At the r²SCAN level, In2TlMg3La3 in P-62m, hexagonal shows a real dielectric function ε_1(633 nm) of -6.2 and an imaginary part of the dielectric function at 633 nm of 30.